HSE06 run on Ba2Mg4Sn3Bi in P-4m2, no. 115, neutral missing tin atom (V_Sn) (5-fold site), 30-atom simulation cell, with respect to the elemental phases (remark: doubtful: it includes the strain energy of another functional's geometry) finished: formation energy = 2.59 eV
HSE06 run on Sc2Ir5P2 in P4/mmm, no. 123, neutral missing iridium atom (V_Ir) (12-fold site), 36-atom simulation cell, with respect to the elemental phases (remark: doubtful: it includes the strain energy of another functional's geometry) finished: formation energy = 2.59 eV
LDA run on ordered Ge2.5Si4.5C in Pmm2, no. 25, neutral copper in an interstitial position (Cu_i), 32-atom simulation cell, with respect to the elemental phases (remark: doubtful: it includes the strain energy of another functional's geometry) finished: formation energy = 1.37 eV
r2SCAN run on CaYAgCu in F-43m, no. 216, neutral calcium antisite on the yttrium site (Ca_Y), 32-atom simulation cell, with respect to the elemental phases finished: formation energy = 0.13 eV